First-principles data

According to B2GP-PLYP-D3(BJ)//ωB97X-D3(BJ), the gas-phase dissociative ionization e⁻ + BH(OMe) → B(OMe) + H⁺ + 2 e⁻ (remark: not checked against measurements) has a thermochemical onset at 0 K of 15.96 eV. According to r2SCAN-D4//ωB97X-D3(BJ), the TaCl⁺ + NH$_{2}$ + 2e⁻ channel in electron ionization of gas-phase TaCl(NH$_{2}$) (remark: not checked against measurements; a ground state's spin is unsure) has a thermochemical onset at 0 K of 11.96 eV. At the ωB97M-V//ωB97X-D3(BJ) level, the gas-phase dissociative ionization e⁻ + Ti(MeCp)I3 → Ti(MeCp)I2 + I⁺ + 2 e⁻ (remark: not checked against measurements; far from the other functionals; includes a large, rough spin-orbit shift) shows a thermochemical onset at 0 K of 12.24 eV. At the B2GP-PLYP-D3(BJ)//ωB97X-D3(BJ) level, the gas-phase dissociative ionization e⁻ + Nb(O)Me2 → NbMe2 + O⁺ + 2 e⁻ (remark: not checked against measurements) shows a thermochemical onset at 0 K of 21.61 eV. At the PBE0-D3(BJ)//ωB97X-D3(BJ) level, the gas-phase dissociative electron attachment e⁻ + Hf(NMe2)2(OiPr) → Hf(NMe2)(OiPr) + NMe2⁻ (remark: not checked against measurements) shows a thermochemical onset at 0 K of 3.35 eV. According to r2SCAN-D4//ωB97X-D3(BJ), the gas-phase dissociative electron attachment e⁻ + GaH2(NEt2) → GaH2⁻ + NEt2 (remark: not checked against measurements) has a thermochemical onset at 0 K of 2.06 eV. At the B2GP-PLYP-D3(BJ)//ωB97X-D3(BJ) level, the gas-phase ion-pair formation e⁻ + MoO2(OEt) → MoO(OEt)⁺ + O⁻ + e⁻ (remark: not checked against measurements) shows a thermochemical onset at 0 K of 12.66 eV. According to B2GP-PLYP-D3(BJ)//ωB97X-D3(BJ), the MoO$_{2}$Cl$_{2}$⁺ + AsH$_{3}$ + 2e⁻ channel in electron ionization of gas-phase MoO$_{2}$Cl$_{2}$(AsH$_{3}$) (remark: not checked against measurements) has a thermochemical onset at 0 K of 12.18 eV. According to r2SCAN-D4//ωB97X-D3(BJ), the gas-phase ion-pair formation e⁻ + GaMe2Ph → GaMe2⁺ + Ph⁻ + e⁻ (remark: not checked against measurements) has a thermochemical onset at 0 K of 8.61 eV. According to CCSD(T)//ωB97X-D3(BJ), dissociative electron capture by gaseous BH(CO) to give B(CO)⁻ and atomic hydrogen (remark: not checked against measurements) has a thermochemical onset at 0 K of 2.57 eV. According to ωB97M-V//ωB97X-D3(BJ), dissociative electron ionisation of an isolated C$_{2}$F$_{5}$Cl molecule into C$_{2}$F$_{5}$⁺, atomic chlorine and 2 outgoing electrons (parent molecule: chloropentafluoroethane) has a thermochemical onset at 0 K of 12.80 eV. According to r2SCAN-D4//ωB97X-D3(BJ), dissociative electron capture by gaseous CoOI to give CoI⁻ and atomic oxygen (remark: not checked against measurements; a ground state's spin is unsure) has a thermochemical onset at 0 K of 3.04 eV. At the PBE0-D3(BJ)//ωB97X-D3(BJ) level, the Ge(NH$_{2}$)$_{2}$ + Cl⁻ channel of DEA to gaseous GeCl(NH$_{2}$)$_{2}$ (remark: not checked against measurements) shows a thermochemical onset at 0 K of -1.38 eV. At the B2GP-PLYP-D3(BJ)//ωB97X-D3(BJ) level, the gas-phase dissociative ionization e⁻ + n-C3F7OCF=CF2 → n-C3F7 + CF2CFO⁺ + 2 e⁻ (parent molecule: perfluoro(propyl vinyl ether)) (remark: this method's mean absolute error is over its lab check's limit) shows a thermochemical onset at 0 K of 11.59 eV. At the ωB97M-V//ωB97X-D3(BJ) level, the gas-phase dissociative electron attachment e⁻ + BBrI2 → BBrI + I⁻ (remark: not checked against measurements) shows a thermochemical onset at 0 K of 0.44 eV. At the r2SCAN-D4//ωB97X-D3(BJ) level, the gas-phase dissociative electron attachment e⁻ + Ir(thd)(CO)2 → Ir(CO)2⁻ + thd (thd: 2,2,6,6-tetramethyl-3,5-heptanedionato) (remark: not checked against measurements) shows a thermochemical onset at 0 K of 2.54 eV. At the PBE0-D3(BJ)//ωB97X-D3(BJ) level, the gas-phase ion-pair formation e⁻ + TeF → Te⁺ + F⁻ + e⁻ (remark: not checked against measurements) shows a thermochemical onset at 0 K of 9.20 eV. According to CCSD(T)//ωB97X-D3(BJ), the gas-phase dissociative electron attachment e⁻ + i-C4H10 → iPr + CH3⁻ (parent molecule: isobutane) (remark: not checked against measurements) has a thermochemical onset at 0 K of 3.65 eV. At the ωB97M-V//ωB97X-D3(BJ) level, the gas-phase dissociative ionization e⁻ + Si(OH)(OtBu) → Si(OtBu) + OH⁺ + 2 e⁻ (remark: not checked against measurements) shows a thermochemical onset at 0 K of 18.35 eV. According to CCSD(T)//ωB97X-D3(BJ), the gas-phase ion-pair formation e⁻ + LaMe2(OH) → LaMe2⁺ + OH⁻ + e⁻ (remark: not checked against measurements) has a thermochemical onset at 0 K of 8.77 eV. According to ωB97M-V//ωB97X-D3(BJ), the gas-phase dissociative ionization e⁻ + CF3CH2 → CF3⁺ + CH2 + 2 e⁻ (parent molecule: 2,2,2-trifluoroethyl radical) (remark: not checked against measurements) has a thermochemical onset at 0 K of 13.56 eV. At the CCSD(T)//ωB97X-D3(BJ) level, dissociative electron capture by gaseous (CF$_{3}$)$_{2}$CHOH to give CF$_{3}$CH(O)CF$_{3}$⁻ and atomic hydrogen (parent molecule: hexafluoroisopropanol) (remark: not checked against measurements) shows a thermochemical onset at 0 K of 1.31 eV. At the r2SCAN-D4//ωB97X-D3(BJ) level, dissociative electron ionisation of an isolated WF$_{2}$(NH$_{2}$) molecule into WF(NH$_{2}$)⁺, atomic fluorine and 2 outgoing electrons (remark: not checked against measurements; a ground state's spin is unsure) shows a thermochemical onset at 0 K of 13.19 eV. According to PBE0-D3(BJ)//ωB97X-D3(BJ), the gas-phase ion-pair formation e⁻ + 4-FC6H4NH2 → C6H5FN⁺ (SMILES [NH]c1ccc(F)cc1) + H⁻ + e⁻ (parent molecule: 4-fluoroaniline) (remark: not checked against measurements) has a thermochemical onset at 0 K of 11.11 eV. According to ωB97M-V//ωB97X-D3(BJ), the gas-phase dissociative ionization e⁻ + AlCl2(OEt) → AlCl2 + OEt⁺ (rearranged) + 2 e⁻ (remark: not checked against measurements) has a thermochemical onset at 0 K of 11.11 eV. According to ωB97M-V//ωB97X-D3(BJ), the AgCl⁺ + C$_{2}$H$_{4}$ + 2e⁻ channel in electron ionization of gas-phase AgCl(C$_{2}$H$_{4}$) (remark: not checked against measurements) has a thermochemical onset at 0 K of 10.91 eV. According to ωB97M-V//ωB97X-D3(BJ), dissociative electron ionisation of an isolated PH$_{2}$Br molecule giving neutral PH$_{2}$, Br⁺ and 2 outgoing electrons (remark: not checked against measurements) has a thermochemical onset at 0 K of 14.42 eV. According to CCSD(T)//ωB97X-D3(BJ), dissociative electron ionisation of an isolated SiOF molecule giving neutral SiO, F⁺ and 2 outgoing electrons (remark: not checked against measurements) has a thermochemical onset at 0 K of 20.87 eV. According to r2SCAN-D4//ωB97X-D3(BJ), the gas-phase dissociative electron attachment e⁻ + ZrCp2Cl2 → ZrCp2Cl + Cl⁻ (remark: not checked against measurements) has a thermochemical onset at 0 K of 0.80 eV. According to r2SCAN-D4//ωB97X-D3(BJ), the gas-phase dissociative electron attachment e⁻ + AcOnBu → nBu + OAc⁻ (parent molecule: butyl acetate) (remark: not checked against measurements) has a thermochemical onset at 0 K of 0.40 eV. At the ωB97M-V//ωB97X-D3(BJ) level, the gas-phase dissociative ionization e⁻ + BCl3(OMe2) → BCl3⁺ + Me2O + 2 e⁻ (remark: not checked against measurements) shows a thermochemical onset at 0 K of 11.96 eV. At the CCSD(T)//ωB97X-D3(BJ) level, the gas-phase ion-pair formation e⁻ + MoCl2(NCMe) → MoCl2⁻ + MeCN⁺ + e⁻ (NCMe: acetonitrile) (remark: not checked against measurements; some of this molecule's thresholds have a large triples correction) shows a thermochemical onset at 0 K of 11.42 eV.